Within optB88-vdW//r2SCAN+rVV10, the reaction Hf(NO3)4 → HfN4O12* (with its ring open) at a full inhibitor layer of acetic acid (bound by AcOH → C2H3O2* + ½ H2; 7.4 per nm²), less one molecule per cell, on clean W(110) (1.48 nm² cell) (remark: not checked against measurements; a higher saddle may lie on the way; an unconfirmed saddle; the inhibitors move aside, over an unknown barrier) is found to have an apparent activation energy relative to the separated reactants of -1.42 eV.
Within r2SCAN+rVV10, the reaction N-[C2H6ClSi]* + MoCl5 → N-MoCl4* + [C2H6ClSi]Cl at a full inhibitor layer of dichlorodimethylsilane (bound by SiMe2Cl2 + H* → SiC2H6Cl* + HCl; 2.6 per nm²) on amorphous Si3N4 with 4.3×10¹⁴ cm⁻² NH2 and 4.3×10¹⁴ cm⁻² NH (1.16 nm² cell) (remark: not checked against measurements; from a constrained structure, not a true saddle; its edge-sharing tetrahedra may be unusually reactive; one patch of a glass that a learned potential made; the slab has a lower form) is found to have an apparent activation energy relative to the separated reactants of 3.02 eV.
The reaction O-[C3H9Si]* + Ta(NtBu)(NMe2)3 → O-Ta(NtBu)(NMe2)2* + [C3H9Si]NMe2 (Ta(NtBu)(NMe2)3 = (tert-butylimido)tris(dimethylamido)tantalum) at a full inhibitor layer of (dimethylamino)trimethylsilane (bound by SiMe3(NMe2) + H* → SiC3H9* + C2H7N; 0.7 per nm²) on methylated amorphous SiO2 (a model of SiOCH), with 2.8 Si-CH3 and 1.4 OH per nm² (1.45 nm² cell) was studied in ωB97M-V//r2SCAN+rVV10 (remark: not checked against measurements; from a constrained structure, not a true saddle; one patch of a glass that a learned potential made; the slab may have a lower form), where its apparent activation energy relative to the separated reactants equals 0.58 eV and its ΔE‡ (from the adsorbed state) equals 1.65 eV.
Within optB88-vdW//r2SCAN+rVV10, the reaction MoCl5 → MoCl4* + Cl* at a full inhibitor layer of 1-octanethiol (bound by OctSH → C8H17S* + ½ H2; 5.9 per nm²), less one molecule per cell, on clean Mo(110) (1.54 nm² cell) (remark: not checked against measurements; the inhibitors move aside, over an unknown barrier; the reference layer relaxed to a lower form; the top may be a constrained point on the way into the layer) is found to have an apparent activation energy relative to the separated reactants of -0.43 eV.
Within optB88-vdW//r2SCAN+rVV10, the reaction O-H* + MoOCl4 → O-MoOCl3* + HCl at a full inhibitor layer of butylphosphonic acid (bound by BuPO3H2 + OH* → PC4H10O3* + H2O; 5.4 per nm²), less one molecule per cell, on amorphous Al2O3 with 7.2 OH/nm² (1.11 nm² cell) (remark: not checked against measurements; from a constrained structure, not a true saddle; one patch of a glass that a learned potential made; the reference layer relaxed to a lower form; the slab has a lower form; the true top may be higher) is found to have an apparent activation energy relative to the separated reactants of 0.88 eV, a ΔE‡ (from the adsorbed state) of 1.99 eV and a change in transition-state energy due to the inhibitor (inhibited − uninhibited, most favorable site on each) of 2.08 eV.
Within optB88-vdW//r2SCAN+rVV10, the reaction RuO4 → RuO3* + O* at a full inhibitor layer of pivalic acid (bound by tBuCOOH → C5H9O2* + ½ H2; 3.4 per nm²), less one molecule per cell, on clean Cu(111) (1.48 nm² cell) (remark: not checked against measurements; the inhibitors move aside, over an unknown barrier) is found to have an apparent activation energy relative to the separated reactants of -2.30 eV, a ΔE‡ (from the adsorbed state) of 0.90 eV, a change in transition-state energy due to the inhibitor (inhibited − uninhibited, most favorable site on each) of -0.40 eV and a ΔE_r for forming the adsorbed products from the non-interacting reactants of -2.47 eV.
Within r2SCAN+rVV10, the reaction [C2F3O2]* + MoCl5 → Cl* + [C2F3O2]MoCl4* at a full inhibitor layer of CF3COOH (bound by CF3COOH → C2O2F3* + ½ H2; 5.6 per nm²), less one molecule per cell, on pristine (100) surface of TiN (1.78 nm² cell) (remark: not checked against measurements; from a constrained structure, not a true saddle) is found to have an apparent activation energy relative to the separated reactants of 1.25 eV and a ΔE‡ (from the adsorbed state) of 1.76 eV.
The reaction Hf(NMe2)4 → HfC8H24N4(H)* (in which the surface's O-H bond parts, with what it took from the surface in brackets; Hf(NMe2)4 = tetrakis(dimethylamido)hafnium) at a full inhibitor layer of (dimethylamino)trimethylsilane (bound by SiMe3(NMe2) + H* → SiC3H9* + C2H7N; 2.5 per nm²), less one molecule per cell, on amorphous HfO2 with 6.7 OH/nm² (1.19 nm² cell) was studied in rev-vdW-DF2//r2SCAN+rVV10 (remark: not checked against measurements; from a constrained structure, not a true saddle; one patch of a glass that a learned potential made), where its apparent activation energy relative to the separated reactants equals -0.56 eV, its ΔE‡ (from the adsorbed state) equals 0.34 eV and its change in transition-state energy due to the inhibitor (inhibited − uninhibited, most favorable site on each) equals 1.31 eV.
Within rev-vdW-DF2//r2SCAN+rVV10, the reaction [C4H7O2]* + HfCl4 → Cl* + [C4H7O2]HfCl3* at a full inhibitor layer of butanoic acid (bound by nPrCOOH → C4H7O2* + ½ H2; 6.3 per nm²) on clean Ru(0001) (1.57 nm² cell) (remark: not checked against measurements; from a constrained structure, not a true saddle) is found to have an apparent activation energy relative to the separated reactants of 3.92 eV and a ΔE‡ (from the adsorbed state) of 4.22 eV.
Within rev-vdW-DF2//r2SCAN+rVV10, the reaction O-H* + Ru(EtCp)2 → O-Ru(EtCp)* + EtCpH (Ru(EtCp)2 = bis(ethylcyclopentadienyl)ruthenium) at a full inhibitor layer of 3-hexyne (bound by hexyne + H* → C6H11*; 3.0 per nm²) on hydroxylated m-ZrO2(-111) slab carrying 4.5 bridging OH per nm² (1.33 nm² cell) (remark: not checked against measurements; from a constrained structure, not a true saddle) is found to have an apparent activation energy relative to the separated reactants of 4.99 eV, a ΔE‡ (from the adsorbed state) of 5.63 eV and a change in transition-state energy due to the inhibitor (inhibited − uninhibited, most favorable site on each) of 4.10 eV.